gaseous AlMe2(nBu), name: butyldimethylaluminium by ωB97M-V//ωB97X-D3(BJ) → C 2p contribution to the orbital from which the electron is removed in vertical ionisation 73 %, H 1s contribution to the orbital from which the electron is removed in vertical ionisation 12 %, Al 3p contribution to the orbital from which the electron is removed in vertical ionisation 9 %, C 2s contribution to the orbital from which the electron is removed in vertical ionisation 4 %, √⟨r²⟩ of the orbital emptied upon vertical ionization 2.0 Å
gaseous SnCl3(OPh), name: trichloro(phenoxo)tin by ωB97M-V//ωB97X-D3(BJ) → C 2p contribution to the orbital from which the electron is removed in vertical ionisation 82 %, O 2p contribution to the orbital from which the electron is removed in vertical ionisation 13 %, √⟨r²⟩ of the orbital emptied upon vertical ionization 2.0 Å